Computed values

formula  symmetry  case  functional  remark  result
otherwise clean adatom-terminated Si(111)(2×2)  -  reaction F* + H* → HF(g) (recombinative desorption) at an adatom and the nearest rest atom (Si-F and Si-H), in-plane supercell area 1.54 nm²  RPBE//r²SCAN+rVV10  not checked against measurements  reaction energy (to the separated products) 2.48 eV; reaction energy (to the adsorbed products, before desorption) 2.27 eV; desorption energy of the gaseous product 0.22 eV
Al3 Ga1 P4  P-43m  strontium replacing gallium, chemically ordered alloy  DFT-HSE06  -  distance from the Sr atom to its nearest neighbour, P (charge +1) 2.82 Å; displacement of the Sr atom from the lattice site (charge +1) 0.48 Å; distance from the Sr atom to its nearest neighbour, P (charge 0) 2.80 Å; displacement of the Sr atom from the lattice site (charge 0) 0.37 Å; distance from the Sr atom to its nearest neighbour, P (charge -1) 2.77 Å; displacement of the Sr atom from the lattice site (charge -1) 0.08 Å
perovskite (BaTiO3)_8 containing 1 Ti-site Mg and 2 Ba-site La  -  most favorable arrangement found, cell and ions relaxed, space group Cm (No. 8), referred to pseudo-cubic axes a ≤ b ≤ c  r²SCAN+rVV10  not checked against measurements; functionals disagree on whether it's polar; the cell is polar, so this may be a frozen ferroelectric's response; includes local shifts around the defects  ionic polarization from formal charges 18.5 μC/cm²
3C-SiC  F-43m  Co on Si's site, neutral, 1 unpaired electron  DFT-r2SCAN  rough, as its spin state depends on the k-points  distance from Co to C (the 3 nearest C) 1.92 Å; distance from Co to C (the 4th nearest C) 1.93 Å
fifth intermediate in the aqueous cleavage of the Si-N bond of Si(NHSiH3)2F-NHSiH3 (a cluster model of silicon nitride) by HF with H3PO4  -  3 further explicit waters, etchant at 1 mol/L, its parts already together, associative path; at this point: adduct  B3LYP-D4/C-PCM  -  Si-N distance (bond to the leaving group) 1.929 Å; Si-O distance (new bond) 1.716 Å; angle between the new bond and the bond to the leaving group 93 degrees
CH3CH2O adsorbed on the (0001) face of ruthenium after preadsorption of 1.9 C5H4CH3 groups per nm²  -  slab cell with a surface area of 1.59 nm²  optB88-vdW//rev-vdW-DF2  the same calculation in rev-vdW-DF2 missed its lab check on clean surfaces  formation energy (against CH4(g), H2O(g) and H2(g)) 0.67 eV
F adsorbed on clean cubic TaN(100), coverage 10.4 nm⁻²  -  reaction F(g) → F(surface), 0.77 nm² slab cell  RPBE//r²SCAN+rVV10  not checked against measurements; r2SCAN+rVV10's magnetism here may be an artefact; the starting surface has a lower form  mean reaction energy (from zero up to this coverage) -5.08 eV
cubic yttria  -  complex formed by hafnium replacing yttrium and hafnium replacing yttrium, charge -1, spin 1/2, on the Y site with 6 O at a mean 2.28 Å and the Y site with 6 O at a mean 2.28 Å, about C1 symmetry, nucleus: Y with 6 O at 2.25 to 2.36 Å, 3.77 Å from the atom with the most spin  PBEsol on HSE06 geometries  hardly checked against measurements for such a metal; the orbital term is left out, and may be large; the isotropic part lacks core polarization  isotropic ⁸⁹Y hyperfine coupling a -27.6 MHz; axial ⁸⁹Y hyperfine coupling b (A∥ = a + 2b) -3.26 MHz
amorphous ternary oxide containing indium and zinc in a mole ratio of 2 to 1  -  O atom (bonded to 2 In and 2 Zn at 1.98 to 2.26 Å), pristine, quenched model 6  DFT-r2SCAN  such values missed their lab check; a learned potential made the glass  quadrupole coupling C_Q of ¹⁷O -3.49 MHz; field-gradient asymmetry η 0.39
interstitial H impurity in the subsurface of Rh(211) (stepped)  -  1.4 H/nm², most stable site at a depth of 2.15–4.3 Å  RPBE on rescaled rev-vdW-DF2 geometries  -  absorption energy (H taken from gaseous ½ H2, negative if exothermic) 0.41 eV
polar Pca2₁ phase of ZrO2 with 9.38 cat.% La and 9.38 cat.% V  -  zero stress, one Zr26La3V3O64 special quasirandom structure (SQS)  r²SCAN+rVV10  the polar phase is strongly distorted  effective coordination number of La 6.8; mean bond length of La 2.391 Å; effective coordination number of Zr 6.2; mean bond length of Zr 2.131 Å; effective coordination number of V 4.4; mean bond length of V 1.805 Å
α-quartz GeO2  P3121  Y on Ge's site, charge -1, atom: O with 1 Ge at 1.70 Å and 1 Y at 2.11 Å, 2.1 Å from the defect  HSE06 ΔSCF on r²SCAN geometries  such values missed their lab check  core-level O 1s binding-energy shift (relative to the perfect crystal) -2.27 eV
monoclinic zirconium dioxide  P21/c  complex formed by silicon replacing zirconium and a zirconium vacancy defect, charge -4, C1 symmetry, local vibrational mode: the 3rd highest of 3, mainly a stretch of O-Si  RPBE at r²SCAN's lattice  its lab check passed, but had no case like this  harmonic wavenumber 848 cm-1
carbon (C)  Fd-3m  complex formed by a boron substitutional and a germanium substitutional, charge 0, spin 1/2, about C3v symmetry, nucleus: C with 3 C at 1.51 to 1.52 Å and 1 Ge at 1.78 Å, 2.97 Å from the atom with the most spin, mean of 3 alike  r²SCAN on HSE06 geometries  in a test radical the isotropic part was over 25% off the all-electron value  isotropic ¹³C hyperfine coupling a 5.48 MHz; axial ¹³C hyperfine coupling b (A∥ = a + 2b) 4.09 MHz
a free-standing (111) film of 5 cation layers cut from non-polar orthorhombic (Pbcn) HfO2  -  indexed on a 4.9 × 5.7 × 5.2 Å cell, with 2 × (O replaced by 2 F) on each face per 48 Å² cell  PBEsol on r²SCAN+rVV10 geometries  not checked against measurements; the bare film is only metastable  energy change from the bare film (per O replaced by 2 F, taking up HF and giving off H2O, negative if favorable) -2.327 eV
magnesia (MgO)  -  complex formed by nitrogen replacing oxygen and titanium replacing magnesium, charge 0, C4v symmetry, local vibrational mode: the only one, mainly a stretch of Ti-N  RPBE at r²SCAN's lattice  its lab check passed, but had no case like this  harmonic wavenumber 770 cm-1
clean rutile SnO2(110)  -  band of the antisymmetric Sn-O stretch of O bonded to Mo and three Sn (the higher in wavenumber of 2 such; one mode per cell) at the reacting site after the step MoO2Cl2 → MoO2Cl* + Cl*, 1.3 nm² per periodic cell  DFT-PBEsol  the product may have lower forms  mean length of the stretching bonds 2.114 Å
amorphous oxide with a metal composition of In:Ga:Zn = 3:2:1  -  In atom (neighbours O at 2.07, 2.11, 2.20, 2.23 and 2.36 Å; H at 1.79 Å; nearest metal Ga at 2.92 Å; 1.79 Å from the defect) at interstitial H (charge -1; as H on metal; nearest metals In at 1.8 Å, Ga at 2.0 Å, Zn at 2.0 Å, Ga at 2.8 Å and Ga at 3.1 Å)  DFT-r2SCAN  such values missed their lab check, which had only other elements; a learned potential made the glass; usually not the lowest form at this charge; the sign means little, as η is near 1  quadrupole coupling C_Q of ¹¹⁵In -239 MHz; field-gradient asymmetry η 0.97
pristine AlN(10-10)  -  ordered monolayer of the carboxylic acid C8H8O2 (R-COOH → RCOO* + H*, R = benzyl, H* on a surface anion), 4.32 molecules/nm², 2 per cell  rev-vdW-DF2  -  mean number of bonds to the surface 1.5 per molecule; mean bond length from the molecule's O to the surface's Al 1.84 Å
the aqueous cleavage of the Sc-O bond of ScF2(H2O)-OSc(OH)2(H2O) (a cluster model of Sc2O3) by HF2⁻  -  3 further explicit waters, etchant at 1 mol/L, a path on which the metal first binds the new group  PBE0-D3(BJ)/SMD//B3LYP-D4  this method missed its lab check; the change with temperature is unreliable; the metal has fewer neighbors than in many solids, so may react far more easily than its film; the metal may hold too few waters; ωB97M-V's barriers on metals are below measured ones; forms with a further bridge, which can be much lower, were left out  log10 of the Eyring rate per bond in s⁻¹ (80 °C, 1 mol/L of etchant) 7.5
Cu substituting for Ru at the Σ5 (210)[001] symmetric tilt grain boundary in CsCl-type RuAl  -  0.84 solute atoms per nm²  DFT-PBEsol  not checked against measurements; the solute's site lies off the boundary plane  segregation energy from the same sort of site in bulk RuAl (negative if bound) (most stable site) -0.01 eV
amorphous ternary oxide containing gallium and zinc in a mole ratio of 5 to 1  -  O atom (neighbours Ga at 1.83 Å (which has 4 O), Ga at 1.87 Å (5 O), Ga at 1.88 Å (4 O)), pristine, quenched model 4  HSE06 ΔSCF on r²SCAN geometries  not checked against measurements; a learned potential made the glass  core-level O 1s binding-energy shift (relative to its element's mean in the defect-free film) 0.45 eV
a-SiO2 with surface Si–CH3 groups (4.1 nm⁻²)  -  one impact of a neutral 25 eV Xe atom, perpendicular incidence, aimed 0.1 Å off the highest Si atom, path 1.28 Å from H (1.7 Å above the top) and 1.40 Å from C (0.8 Å above the top), substrate at 0 K  RPBE on r²SCAN geometries  not checked against measurements; one trajectory, not a mean; a learned potential made the glass; too near zero to tell its sign  lasting energy change (of the relaxed slab and whatever left it, at rest, over the untouched slab and the free projectile) -0.25 eV
indium(III) phosphide (InP)  -  complex formed by selenium replacing phosphorus and a phosphorus vacancy defect, charge +1, spin 1/2, about C1 symmetry, nucleus: In with 4 P at 2.55 to 2.57 Å, 8.4 Å from the atom with the most spin  r²SCAN on HSE06 geometries  this charge is never the stable one; the isotropic part lacks core polarization; in a test radical the isotropic part was over 25% off the all-electron value  isotropic ¹¹⁵In hyperfine coupling a 114 MHz; axial ¹¹⁵In hyperfine coupling b (A∥ = a + 2b) 7.14 MHz
AlF3/α-AlF3(01-12) with one AlF3 unit added  -  ligand transfer F* + TiCl4 → Cl* + TiFCl3, which hands Cl to the added Al atom (originally bonded to 5 F; already with 2 Cl in place of as many F), 1.92 nm² slab cell  ωB97M-V//r²SCAN+rVV10  r2SCAN+rVV10 missed its lab check on barriers; a higher saddle may lie on the way; a lower path may exist; other bonds change too; the barrier may be largely the molecule's release from another site; the product has a lower form  overall barrier (largest rise from any state to a later one, desorption included) 2.45 eV
dititanium nitride (Ti2N)  P42/mnm  He_{i} diffusion, in the (001) plane, where transport is slowest  RPBE + harmonic transition-state theory on rescaled r²SCAN geometries and vibrations  not checked against measurements; in at least one functional the barrier is too small to resolve; rough, as the barrier is comparable to kT  log10 of the diffusivity in m²/s (100 °C) -15.6; log10 of the diffusivity in m²/s (400 °C) -11.9; log10 of the diffusivity in m²/s (800 °C) -10.2; activation energy of diffusion (Arrhenius slope at 400 °C) 0.61 eV; log10 of the diffusion prefactor D0 in m²/s (400 °C) -7.3
the gas-phase ligand exchange Ta(N(CH3)2)5 + Al(CH3)3 → Ta(N(CH3)2)4(CH3) + Al(N(CH3)2)(CH3)2  -  -  collision-limit rate theory on ωB97M-V//ωB97X-D3(BJ)  not checked against measurements; no saddle was found, and the real rate may be far lower  log10 of an upper bound on the rate constant in cm³ molecule⁻¹ s⁻¹ (100 °C, high-pressure limit) -9.6; log10 of an upper bound on the rate constant in cm³ molecule⁻¹ s⁻¹ (200 °C, high-pressure limit) -9.5; log10 of an upper bound on the rate constant in cm³ molecule⁻¹ s⁻¹ (300 °C, high-pressure limit) -9.5; log10 of an upper bound on the rate constant in cm³ molecule⁻¹ s⁻¹ (400 °C, high-pressure limit) -9.5
2H-WSe2  P63/mmc  interstitial H, net spin 0 μB at charge +1 and 1 μB at charge 0  HISS + one-dimensional multiphonon theory with HSE06 coupling  the carrier changes its orbital on the way; from an extrapolated curve; near or past the s-wave limit, so it only shows fast capture; such values missed their lab check badly, and real capture can be far faster  direct multiphonon capture cross-section at 300 K (electron capture at charge +1) 3.2e-13 cm²
gaseous Y(vinyl)3  -  name: trivinylyttrium  r²SCAN-D4//ωB97X-D3(BJ)  not checked against measurements  vertical ionization energy 8.09 eV; adiabatic ionization energy (the cation is rearranged) 4.87 eV; adiabatic electron affinity 0.39 eV; anion vertical detachment energy 0.83 eV
wurtzite-structure ZnS with 41.7% of its cation sites occupied by Mg  -  zero external stress, random alloy modelled by one Zn28Mg20S48 SQS, no domain walls  DFT-PBEsol  not checked against measurements  piezoelectric constant e33 0.40 C/m²; piezoelectric constant e31 -0.21 C/m²; piezoelectric constant e15 -0.16 C/m²; piezoelectric constant e31,f of a clamped film -0.37 C/m²
OsAl  Pm-3m  free-standing 1.05 nm thick (100) film, 7 atomic layers, both faces Al-terminated  RPBE on rescaled r²SCAN geometries  not checked against measurements  excess energy over the bulk crystal (0 K, surplus atoms referred to Al metal) 0.141 eV/atom; excess energy per nominal surface area (0 K, surplus atoms referred to Al metal) 0.86 J/m²
reaction Ir(CH2CH)(C2H4)(acac)* → Ir(CH2CH)(acac)* + C2H4* on Ir(100)  -  acac: acetylacetonate  harmonic transition-state theory on optB88-vdW//rev-vdW-DF2  the same calculation in rev-vdW-DF2 missed its lab check on barriers; DFT didn't follow the whole path  log10 of the forward rate constant in s⁻¹ (200 °C) 7.3; log10 of the forward rate constant in s⁻¹ (300 °C) 8.3; log10 of the forward rate constant in s⁻¹ (400 °C) 9.0; log10 of the backward rate constant in s⁻¹ (300 °C, per site at unit coverages) 7.5